[r2SCAN] CdPd₁₇Te₁₂ (space group Amm2): mean density of states in a window of roughly ±0.4 eV centred on EF = 0.496 states/eV per atom
[PBEsol] Sc4CoSb (space group C2/c), (010) surface, 12.2 Å film: surface energy per unit area = 0.90 J m⁻²
[PBEsol] SrIrIn₄ (space group Pmma): atomic volume = 23.6 Å3/atom
[PBEsol] Sc₃ZrSn₂ (space group P4̄m2), neutral Sc-on-Zr antisite (Sc_Zr), simulation box of 24 atoms: mean density of states in a window of roughly ±0.4 eV centred on EF = 0.874 states/eV per atom